Q: What does r2SCAN on r2SCAN+rVV10 geometries give for an F atom (bonded to Xe) of intact adsorbed XeF2 on fluorinated monoclinic HfO$_2$($\bar{1}$11) with a surface F density of 18.3 × 10¹⁴ cm⁻² (coverage 0.76 × 10¹⁴ cm⁻²) (remark: the surface is metastable, as it has a lower form; a bond of the surface opens; less sure, as electrons probably drifted into a level that the hole pulls down)?
A: The final-state partial charge on F from Bader analysis, including the charge of the core hole is 0.06 e and the Bader electron gain ΔN of the adsorbate in response to core ionization (overestimates the transferred charge) is 0.29.

Q: What does r2SCAN on r2SCAN+rVV10 geometries give for an F atom (in CF; bonded to C) of reacted CF2 (split into CF (on Al and O) and F (on Al)) on amorphous Al2O3 with 7.2 F per nm² (coverage 0.90 per nm²) (remark: one small patch, and a learned potential made the glass; the surface is metastable, as it has a lower form; other products may be lower)?
A: The atoms-in-molecules (AIM) charge on F in the ground state is -0.65 e, the final-state partial charge on F from Bader analysis, including the charge of the core hole is 0.06 e and the Bader electron gain ΔN of the adsorbate in response to core ionization (overestimates the transferred charge) is 0.33.

Q: What does r2SCAN on r2SCAN+rVV10 geometries give for an F atom (in F4Mo; bonded to Mo; F-Mo 1.83 Å; one of 2 alike) of reacted MoF6 (split into F3Mo (on N) and 3 × F (on Si)) on bare β-Si3N4(0001) (coverage 0.67 per nm²) (remark: the surface is metastable, as it has a lower form; other products may be lower; less sure, as electrons probably drifted into a level that the hole pulls down)?
A: The final-state partial charge on F from Bader analysis, including the charge of the core hole is 0.06 e and the Bader electron gain ΔN of the adsorbate in response to core ionization (overestimates the transferred charge) is 0.51.